Computed values

Task: estimate the r²SCAN ΔSCF result for a complex of a nitrogen dopant on a carbon site and a nitrogen dopant on a carbon site (N_{C}–N_{C}) in 4H-SiC [P63mc] (4H polytype, charge 0, on the C site with 4 Si at 1.89 Å and the C site with 4 Si at 1.88 to 1.90 Å, atom: N with 3 Si at 1.79 to 1.80 Å, part of the defect) (remark: such values missed their lab check).
Answer: N 1s BE shift referenced to the nitrogen-on-carbon defect with charge +1 -1.69 eV, N 1s BE shift due to initial-state effects, relative to the N-on-C defect at q = +1 -1.80 eV and core-hole screening contribution to the N 1s binding-energy shift with respect to substitutional N_C with charge +1 0.11 eV